Simulation summary

At the HSE level, S on O's site next to S on O's site in monoclinic HfO2 (P21/c) (charge +1, spin 1/2, on the O site with 3 Hf at a mean 2.08 Å and the O site with 3 Hf at a mean 2.08 Å, about C1 symmetry, nucleus: S with 3 Hf at 2.42 to 2.60 Å, 1 S at 2.54 Å and 4 O at 2.60 to 2.78 Å, part of the defect and with the most spin) (remark: this charge is never the stable one; the isotropic part lacks core polarization) shows a smallest-magnitude principal value of the ³³S hyperfine tensor of -29.1 MHz, a sulfur-33 hyperfine interaction principal value of second-largest magnitude of -30.0 MHz and a largest-magnitude principal value of the ³³S hyperfine tensor of 132 MHz.

According to r2SCAN on HSE06 geometries, a Be–Al defect pair (BeB–AlB) in h-boron nitride (P63/mmc) (at the measured lattice, charge +1, spin 1, about C1 symmetry, nucleus: Al with 4 N at 1.77 to 2.01 Å, part of the defect, 1.79 Å from the atom with the most spin) (remark: the isotropic part lacks core polarization) has an isotropic hyperfine parameter a for ²⁷Al of -22.7 MHz and a ²⁷Al anisotropic hyperfine constant b (A∥ = a + 2b) of 1.76 MHz.

According to PBEsol ΔSCF on r2SCAN+rVV10 geometries, a surface In atom (bonded to 3 P, and to N of the adsorbate; 0.3 Å below the adsorbate-free surface's top heavy atom; one of 2 alike) beside the adsorbed product of the step N2H4 → NHNH2* + H* (N2H4 dissociates at a bond to H) on pristine InP(110) (areal coverage of 0.68 per square nanometer) (remark: its lab check passed, but had no case like this; the product may have lower forms) has an indium 3d5/2 core-electron binding energy shift (ΔCEBE) from the same level in the substrate of -0.09 eV.

According to ωB97X-D3(BJ), the reactant complex of the gas-phase insertion MoH2(EtCp)2 + SiH2 → MoH(EtCp)2(SiH3) (multiplicity = 1) has a S − S(separated reactants) at 298 K and 1 bar of -165.5 J/(mol K) and an overall charge on the first reactant's atoms by Hirshfeld (stockholder) partitioning of 0.35 e.

At the optB88-vdW//rev-vdW-DF2 level, the reaction Ru(Me-amd)2(CO)2(g) + 6 AlH3(N(CH3)3)(g) → RuAl6(s) + 6 N(CH3)3(g) + 4 HCN(g) + 2 CO(g) + 8 H2(g) + 4 CH4(g) (Me-amd: N,N'-dimethylacetamidinate) (remark: this method missed its lab check, putting depositions too far uphill) shows a reaction energy from total electronic energies of 3.99 eV, a reaction free energy at 200 °C with each gas at 1 bar of -7.65 eV, a reaction free energy at 300 °C with each gas at 1 bar of -9.87 eV and a reaction free energy at 400 °C with each gas at 1 bar of -12.09 eV.

According to GGA-PBEsol, the band of the bend of OH bonded to Si (mixed with the Si-O stretch of OH bonded to Si; one mode per cell) at the reacting site before the step O-Hf(OMe)3* + H2S → O-Hf(OMe)2(SH)* + MeOH (earlier: Hf(OMe)4 monomer binds at O-H and loses OMe as MeOH) on α-cristobalite SiO2(101) with 4.9 single silanols per nm² (1.6 nm² cell) (remark: not checked against measurements) has an IR intensity per cell with the field normal to the surface of 2.6 km/mol.

At the RPBE level, interfacial Ge at coincident Ru(0001)/TaN(0001) (WC type, Ta-terminated) (areal solute density 1/1.01 nm⁻², commensurate 16:13 surface cells, θ = 13.9°, ε(TaN) = 2.2%, 2.2%) (remark: the same calculation in r2SCAN missed its lab check; an idealized interface, with no sites tried inside the TaN; the conductor would break within itself first) shows a Rice-Wang change in work of separation per solute atom, solute on the Ru fracture surface (negative if embrittling) of -0.98 eV.

According to HSE, Be on Ga's site next to Fe on Ga's site in wurtzite GaN (P63mc) (charge 0, spin 3, about C1 symmetry, nucleus: Ga with 4 N at 1.95 Å, 3.17 Å from the atom with the most spin) (remark: a state with opposed spins is lower; not HSE06's ground state) has a CQ(⁶⁹Ga) of 3.17 MHz, an EFG asymmetry parameter η of 0.02, a Voronoi atomic spin population ρ of 0.009 electrons, an integrated s spin density inside the atomic PAW sphere of 0.002 electrons, a p contribution to the site's PAW-sphere spin magnetisation of 0.004 electrons and a Nd↑ − Nd↓ in the atom's PAW sphere of 0.003 electrons.